DFT-r2SCAN run on Na5PdSb2 (space group R-3m, No. 166) finished: magnetization M = 0.00 Bohr magnetons per atom
r2SCAN+D4 run on ZrNCl (space group P4/nmm) finished: computed Kane energy at the minimum direct band gap = 0.02 eV, computed absorption onset offset E_onset − E_g = 0.34 eV
DFT-HSE06 run on kotoite (trimagnesium diborate) finished: computed electronic band gap = 7.27 eV
DFT-PBE run on Pt2TeCl2 (space group Ibam, No. 72) finished: cell volume per atom = 29.1 Å³ per atom
derived from HSE06 and from r2SCAN's bands fitted to HSE06's (with spin-orbit coupling) run on Ga2Al4O9 (space group C2/c, No. 15), temperature: 300, bands: hse06, carriers: holes, doping: 19 finished: computed band gap with SOC = 6.27 eV
DFT-r2SCAN run on TiSnO4 (space group Cmmm, No. 65) (remark: without LO-TO splitting) finished: highest Γ-point phonon frequency = 784 cm^-1
r2SCAN+rVV10 run on BiAlB2S6 (space group P1, No. 1) finished: cell volume per atom = 23.9 Å³ per atom
linear response in PBEsol run on RhPb2 (space group Fm-3m) finished: electron-phonon coupling constant λ = 0.48
DFT-r2SCAN run on Ti3CdN (space group Pm-3m, No. 221) finished: line resistivity at 8 nm linewidth and 300 K (square cross-section, r2SCAN) = 71.9 uOhm cm
DFT-r2SCAN run on BaVO2(PO4) (space group C2, No. 5) finished: crystallographic density D_x = 4.11 g cm⁻³, ΔE vs. competing phases = 51 meV atom⁻¹, cohesive energy = 5.79 eV per atom
DFT-r2SCAN run on Os6RhIr (space group P-6m2, No. 187) finished: computed electronic band gap = 0.00 eV
DFT-r2SCAN run on Rh3TlSn2 (space group P6/mmm, No. 191) finished: crystallographic density D_x = 10.49 g cm⁻³, ΔE vs. competing phases = -31 meV atom⁻¹, cohesive energy = 4.53 eV per atom, density of states at the Fermi level = 0.42 per eV per atom